| Compound | Space group | System | experiment | Functional | Result |
|---|---|---|---|---|---|
| Al6Zr3HfSc2 | Imm2, No. 44 | Imm2-ordered, unlike-pair fraction 67% | - | r²SCAN | V/N 19.1 Å3/atom |
| NbMo6Cr | Cmmm | - | - | SevenNet-0 (machine-learned potential) | shear modulus (VRH average) 34.23 GPa; VRH-averaged elastic modulus E 97.86 GPa; isotropic Poisson ratio (VRH) 0.429; polycrystalline P-wave velocity 5.404 km/s; v_t (polycrystal) 1.901 km/s; Θ_D (elastic) 256.4 K |
| Ti4CrN4 | I4/m | +3.6% biaxial strain in the (001) plane | - | HSE06 | V/N 10.8 Å3/atom |
| Ti2CaO4 | Cmcm, No. 63 | +1.5% shear, axes [100] and [001] | - | WC | electronic density of states near the Fermi level (within about 0.4 eV) 0.435 states/eV per atom |
| MoVSi3C5 | P3m1, No. 156 | - | - | r²SCAN | V/N 11.0 Å3/atom |
| MgAu2SiSeTe3 | P1, No. 1 | - | - | PET-MAD-S 1.6 (machine-learned potential) | shear modulus (VRH average) 7.46 GPa; VRH-averaged elastic modulus E 19.18 GPa; isotropic Poisson ratio (VRH) 0.286; polycrystalline P-wave velocity 1.999 km/s; v_t (polycrystal) 1.095 km/s; Θ_D (elastic) 116.6 K |
| AuSi2 | Pbca, No. 61 | +3% shear, axes [100] and [001] | - | MACE-MPA-0 (machine-learned potential) | strain-induced change in total energy -9.200 meV atom⁻¹; τ 0.408 GPa |
| Al7Ti | Fm-3m, No. 225 | - | - | EAM (force field) | V/N 16.5 Å3/atom |
| AlAgRu3Mo3 | Pmm2, No. 25 | +1.5% shear, axes [010] and [001] | - | r²SCAN | electronic density of states near the Fermi level (within about 0.2 eV) 0.905 states/eV per atom; strain-induced change in total energy 0.505 meV atom⁻¹; τ 0.724 GPa |
| Eu | P6_3/mmc, No. 194 | - | Eu (Im-3m): transverse speed of sound = 1.237 km/s (293 K); Eu (bcc, Im-3m): Debye temperature = 127 K (0 K) | PBEsol | v_t (polycrystal) 1.356 km/s; Θ_D (elastic) 132.4 K |
| AlMn3Ta2 | Cmmm, No. 65 | -2.4% (001) biaxial strain | - | PBEsol | cell parameter a 4.090 Å; b-axis lattice constant 12.33 Å; length of lattice vector c 3.093 Å; density 11.79 g/cc; mean nearest-neighbour (NN) spacing 2.539 Å; shortest Al–neighbor distance in the first coordination shell 2.564 Å |
| GaNaSbH | P6_3mc, No. 186 | - | - | HLE16 | calculated energy gap 1.25 eV |
| TiCuInCl6 | P312, No. 149 | +1.5% equibiaxial strain in (0001), other strain components zero | - | r²SCAN0 | calculated energy gap 2.34 eV |
| W2ScNaO8 | P-3m1, No. 164 | - | - | PBEsol | electron band mass 1.11 m0 |
| SnAg2MgTe3Se | Cm, No. 8 | Cm-ordered, unlike-pair fraction 50% | - | PBEsol | V/N 31.1 Å3/atom |
| Al3CuPtIr | Pmm2, No. 25 | - | - | PET-OMat-S (machine-learned potential) | V/N 16.7 Å3/atom |
| PbPt2Ge2 | P6_3/mmc, No. 194 | - | - | BEEF-vdW | calculated energy gap 0.00 eV |
| 2H-AlCuO2 | P6_3/mmc, No. 194 | - | - | HSEsol | calculated minimum direct band gap 3.910 eV |
| Nb2WS3Se3 | P3m1, No. 156 | - | - | HSE06+D3(BJ) | calculated energy gap 0.00 eV |
| C6H10Cl4N4Sn | P-1, No. 2 | under an applied pressure of 4 GPa | - | DD-r²SCANH | calculated energy gap 3.17 eV |
| SnO | Pmn2_1, No. 31 | -1% (100) biaxial strain | - | HSE06+D3(BJ) | electron band mass 0.29 m0 |
| Zn3Mg3Se4Te2 | P3m1, No. 156 | - | - | PBEsol | ΔH_f -0.79 eV atom⁻¹ |
| VTiO4 | Pmc2_1, No. 26 | - | - | PBEsol+U | largest atomic spin magnetic moment 1.072 Bohr magnetons |
| InMnY | C2/m, No. 12 | - | - | r²SCAN | electronic density of states near the Fermi level (within about 0.2 eV) 0.601 states/eV per atom; shear modulus (VRH average) 36.04 GPa; VRH-averaged elastic modulus E 94.32 GPa; isotropic Poisson ratio (VRH) 0.309; polycrystalline P-wave velocity 4.392 km/s; v_t (polycrystal) 2.311 km/s |